Q: What does PBEsol give for monoclinic Bi4AsO4I in C2/m, monoclinic (+0.75% axial strain in the [100] direction)?
A: The maximum distance from O to its first-shell neighbors is 2.397 Å and the average strain perpendicular to the loading direction is -0.167 %.

Task: estimate the HSEsol result for rhombohedral InScO3 in R3c, rhombohedral (biaxial ε∥ = +1%, (10-10) plane).
Answer: theoretical Eg 4.26 eV

Task: estimate the WC result for hexagonal Co9Fe in P-6m2, hexagonal.
Answer: electronic DOS in a window of about ±0.2 eV centered on the Fermi energy 0.971 states/eV per atom, spin polarization P close to the Fermi level -56.90 % and largest on-site spin moment 2.242 μ_B

Task: estimate the GFN1-xTB (tight binding) result for orthorhombic Al4As3Sb in Amm2, orthorhombic (remark: without LO-TO splitting).
Answer: ω_max(Γ) 369 cm^-1